LiHF (space group Fmmm) / r2SCAN+rVV10 / density-of-states mass md* for holes: 16 mₑ / valence band effective density of states Nv at 300 K: 1.6e+21 per cm³ / ΔE(VB1–VB2): 0.00 eV